{"formula": "PtCoO₂(0001) [R-3m]/SrCaGe(001) [Pnma] contact", "xc": "r2SCAN+rVV10 with HSE06 band edges", "remark": "this method failed a lab check: a barrier's change between two metals on one substrate", "n-type Schottky barrier height [eV]": 0.77, "p-type Schottky barrier height [eV]": 0.09}
{"formula": "CsBr(110) [Pm-3m]/CaF₂(110) [Fm-3m] interface", "xc": "r2SCAN+rVV10", "separation work [J/m²]": 0.32, "shortest interatomic distance across the interface [Å]": 2.92, "interface dipole potential step ΔV [eV]": -0.07}
{"formula": "amorphous GeO2 on InAlAs2", "xc": "dielectric-dependent PBE0", "remark": "a learned potential made the glass; this method failed its lab check", "theoretical insulator band gap [eV]": 6.645}
{"formula": "P63/mmc Ti3SiC2(0001) on Fm-3m GeTe(111)", "xc": "r2SCAN+rVV10 with HSE06 band edges", "remark": "this method failed a lab check: a barrier's change between two metals on one substrate", "n-type Schottky barrier height [eV]": -0.02, "p-type Schottky barrier height [eV]": 0.30}
{"formula": "Mg₃Nb₆O₁₁(01-12) [P-3m1]/CsAu(110) [Pm-3m] heterojunction", "xc": "r2SCAN+rVV10 with HSE06 band edges", "valence band discontinuity ΔE_v (positive if higher in Mg₃Nb₆O₁₁) [eV]": 0.50, "conduction band discontinuity ΔE_c (positive if higher in Mg₃Nb₆O₁₁) [eV]": 0.61}
{"formula": "CdSe₀.₆₈₇₅Te₀.₃₁₂₅/Hg₀.₁₈₇₅Cd₀.₈₁₂₅Se heterojunction, (001) orientation, at the in-plane lattice constant of GaSb", "xc": "HSE06 with spin–orbit coupling", "conduction band discontinuity ΔE_c (positive if higher in Hg₀.₁₈₇₅Cd₀.₈₁₂₅Se) [eV]": -0.373, "valence band discontinuity ΔE_v (positive if higher in CdSe₀.₆₈₇₅Te₀.₃₁₂₅) [eV]": 0.320, "theoretical band gap E_g of CdSe₀.₆₈₇₅Te₀.₃₁₂₅ [eV]": 1.088, "theoretical band gap E_g of Hg₀.₁₈₇₅Cd₀.₈₁₂₅Se [eV]": 1.035}
{"formula": "Fe/ZnTe(110)", "xc": "r2SCAN with HSE06 band edges", "remark": "this method failed a lab check: a barrier's change between two contacts on one III–V crystal; this method failed a lab check: a barrier's change between two nitrides or other such compounds on Si or Ge", "n-type Schottky barrier height [eV]": 0.81, "p-type Schottky barrier height [eV]": 1.15}
{"formula": "SrHg(110) [Pm-3m]/Si₃N₄(10-10) [P31c] interface", "xc": "r2SCAN+rVV10", "shortest interatomic distance across the interface [Å]": 2.51, "interface dipole potential step ΔV [eV]": -0.73}
{"formula": "Pnnm RuAs2(101) on I-42m Cu2CdSnTe4(001)", "xc": "r2SCAN+rVV10 with HSE06 band edges", "valence band discontinuity ΔE_v (positive if higher in RuAs₂) [eV]": -0.41, "conduction band discontinuity ΔE_c (positive if higher in RuAs₂) [eV]": 0.08}
{"formula": "CaZrO₃(010) [Pnma]/SrO(100) [Fm-3m] interface", "xc": "r2SCAN+rVV10", "separation work [J/m²]": 1.03, "shortest interatomic distance across the interface [Å]": 2.23, "interface dipole potential step ΔV [eV]": 2.17}
{"formula": "CdSe(11-20) [P6₃mc]/Tm₂O₂S(01-11) [P-3m1] interface", "xc": "r2SCAN+rVV10", "separation work [J/m²]": 0.45, "shortest interatomic distance across the interface [Å]": 2.32, "interface dipole potential step ΔV [eV]": 0.58}
{"formula": "crystalline IrNb on top of a-HfO₂", "xc": "r²SCAN", "remark": "a learned potential made the glass; this method failed its lab check", "EWF [eV]": 4.126}
{"formula": "Ir(001) on AlF3(01−12) (rhombohedral trifluoride structure)", "xc": "r2SCAN+rVV10", "remark": "this method failed a lab check: a work of adhesion's change between two substrates", "ideal work of separation (W_sep) [J/m²]": 0.44, "effective work of adhesion min(W_sep, 2γ_metal) [J/m²]": 0.44, "contact angle (CA) [°]": 151}
{"formula": "crystalline V₃ZrN₄ on top of a-ZrO₂, with 7 interfacial O atoms per nm²", "xc": "r²SCAN", "remark": "a learned potential made the glass", "metal work function after separation from the dielectric [eV]": 5.304}
{"formula": "InGaAs₂(100) [P-4m2] [zincblende (110)]/RbLuS₂(10-14) [R-3m] interface", "xc": "r2SCAN+rVV10", "separation work [J/m²]": 0.54, "shortest interatomic distance across the interface [Å]": 2.63, "interface dipole potential step ΔV [eV]": 1.21}
{"formula": "Pd₄Se(100) [P-42₁c]/SrBiO₃(011) [P2₁/c] contact", "xc": "r2SCAN+rVV10 with HSE06 band edges", "remark": "this method failed a lab check: a barrier's change between two metals on one substrate", "n-type Schottky barrier height [eV]": 0.51, "p-type Schottky barrier height [eV]": 0.58}
{"formula": "Al₀.₆₈₇₅Ga₀.₃₁₂₅As₀.₃₇₅Sb₀.₆₂₅/In₀.₅Al₀.₅As heterojunction, (001) orientation, at the in-plane lattice constant of InP", "xc": "HSE06 with spin–orbit coupling", "conduction band discontinuity ΔE_c (positive if higher in In₀.₅Al₀.₅As) [eV]": -0.520, "valence band discontinuity ΔE_v (positive if higher in Al₀.₆₈₇₅Ga₀.₃₁₂₅As₀.₃₇₅Sb₀.₆₂₅) [eV]": 0.556, "theoretical band gap E_g of Al₀.₆₈₇₅Ga₀.₃₁₂₅As₀.₃₇₅Sb₀.₆₂₅ [eV]": 1.392, "theoretical band gap E_g of In₀.₅Al₀.₅As [eV]": 1.429}
{"formula": "MoSi2 on Si(111), with segregated Mg", "xc": "r2SCAN with HSE06 band edges", "remark": "this method failed its lab check", "n-type Schottky barrier height [eV]": 0.48, "p-type Schottky barrier height [eV]": 0.63}
{"formula": "Th(111) [Fm-3m]/ScPt(111) [Pm-3m] interface", "xc": "r2SCAN+rVV10", "separation work [J/m²]": 2.85, "shortest interatomic distance across the interface [Å]": 2.77, "contact potential difference Φ(Th) − Φ(ScPt) [eV]": -0.75}
{"formula": "I-42d CuAlTe2(110) on F-43m CdS(110)", "xc": "r2SCAN+rVV10", "valence band discontinuity ΔE_v (positive if higher in CuAlTe₂) [eV]": 1.64}
{"formula": "In(101) [I4/mmm]/MoTe₂(0001) [P6₃/mmc] contact", "xc": "r2SCAN+rVV10 with HSE06 band edges", "remark": "this method failed a lab check: a barrier's change between two metals on one substrate", "n-type Schottky barrier height [eV]": 0.22, "p-type Schottky barrier height [eV]": 0.99}
{"formula": "monolayer α-In₂Se₃ (tetrahedral In down) supported on Ti(10-10)", "xc": "r2SCAN+rVV10", "remark": "the sheet didn't stay whole", "unrelaxed W_sep [J/m²]": 6.335, "equilibrium interlayer distance d_eq [Å]": 0.958, "WF of the contact [eV]": 3.679, "vacuum level (VL) shift due to the added sheet [eV]": 1.755}
{"formula": "KHoS₂(10-14) [R-3m]/InN(10-10) [P6₃mc] heterojunction", "xc": "r2SCAN+rVV10 with HSE06 band edges", "remark": "4f levels left out", "valence band discontinuity ΔE_v (positive if higher in KHoS₂) [eV]": -0.13, "conduction band discontinuity ΔE_c (positive if higher in KHoS₂) [eV]": 2.37}
{"formula": "MgGeP₂(100) [I-42d]/InN(10-10) [P6₃mc] heterojunction", "xc": "r2SCAN+rVV10 with HSE06 band edges", "valence band discontinuity ΔE_v (positive if higher in MgGeP₂) [eV]": 0.89, "conduction band discontinuity ΔE_c (positive if higher in MgGeP₂) [eV]": 2.30}
{"formula": "LaRu₂/4H-SiC(000-1)", "xc": "r²SCAN", "specific interface energy γ_i [J/m²]": 0.77}
{"formula": "GaAs/Al₀.₉₃₇₅Ga₀.₀₆₂₅P heterojunction, (001) orientation, at the in-plane lattice constant of GaAs", "xc": "HSE06 with spin–orbit coupling", "conduction band discontinuity ΔE_c (positive if higher in Al₀.₉₃₇₅Ga₀.₀₆₂₅P) [eV]": -0.305, "valence band discontinuity ΔE_v (positive if higher in GaAs) [eV]": 0.871, "theoretical band gap E_g of GaAs [eV]": 1.304, "theoretical band gap E_g of Al₀.₉₃₇₅Ga₀.₀₆₂₅P [eV]": 1.870}
{"formula": "P42/mnm GeO2(100) on P4/nmm LaOF(001)", "xc": "r2SCAN+rVV10 with HSE06 band edges", "valence band discontinuity ΔE_v (positive if higher in GeO₂) [eV]": -0.01, "conduction band discontinuity ΔE_c (positive if higher in GeO₂) [eV]": -2.66}
{"formula": "In₀.₀₆₂₅Ga₀.₉₃₇₅As₀.₀₆₂₅P₀.₅Sb₀.₄₃₇₅/Ge heterojunction, (110) orientation, at the in-plane lattice constant of Ge", "xc": "HSE06 with spin–orbit coupling", "valence band discontinuity ΔE_v (positive if higher in In₀.₀₆₂₅Ga₀.₉₃₇₅As₀.₀₆₂₅P₀.₅Sb₀.₄₃₇₅) [eV]": -0.233, "theoretical band gap E_g of In₀.₀₆₂₅Ga₀.₉₃₇₅As₀.₀₆₂₅P₀.₅Sb₀.₄₃₇₅ [eV]": 1.082, "theoretical band gap E_g of Ge [eV]": 0.716}
{"formula": "4H-SiC–a-La₀.₅Ta₀.₅O₁.₂₂N₀.₅₂ interface", "xc": "r²SCAN", "remark": "a learned potential made the glass", "dielectric film density [g cm⁻³]": 7.178, "gate dielectric optical permittivity ε_opt": 4.881}
{"formula": "Fe(110) [Im-3m]/AlP(110) [F-43m] contact", "xc": "r2SCAN+rVV10 with HSE06 band edges", "remark": "this method failed a lab check: a barrier's change between two metals on one substrate", "n-type Schottky barrier height [eV]": 0.57, "p-type Schottky barrier height [eV]": 1.70}
{"formula": "GaN/Al0.1875Ga0.8125N on AlN(0001)", "xc": "HSE06 with spin–orbit coupling", "remark": "this method failed a lab check: barrier for holes", "valence band discontinuity ΔE_v (positive if higher in GaN) [eV]": 0.148}
{"formula": "MoS₂(0001) [P6₃/mmc]/SiSe₂(100) [Ibam] heterojunction", "xc": "r2SCAN+rVV10 with HSE06 band edges", "valence band discontinuity ΔE_v (positive if higher in MoS₂) [eV]": 0.61, "conduction band discontinuity ΔE_c (positive if higher in MoS₂) [eV]": -0.60}